Formula  System  Functional  Remark  ¹¹⁵In nuclear quadrupole coupling constant (C_Q) [MHz]
amorphous indium gallium oxide with an atomic In:Ga ratio of 1:5  In atom (bonded to 6 O at 2.01 to 2.52 Å), defect-free, quenched sample 3  HSE06 on r2SCAN geometries  such values missed their lab check, which had only other elements; a learned potential made the glass  -396
amorphous In-Ga-Zn oxide (In:Ga:Zn = 3:2:1)  In atom (bonded to 6 O at 2.12 to 2.25 Å), defect-free, quenched sample 4  HSE06 on r2SCAN geometries  such values missed their lab check, which had only other elements; a learned potential made the glass  -142